First-principles data

Calculations on a freestanding (111)-oriented HfO2 thin film 5 cation layers thick, cut from the ferroelectric orthorhombic Pca2_1 phase (polar c axis, bare surfaces) with r2SCAN+rVV10 (remark: not checked against measurements) yield an energy of the crystal that it was cut from relative to the bulk monoclinic (P21/c) phase of 44.8 meV per cation and a vacuum level at the polarization's positive face minus that at its negative face of -2.23 eV.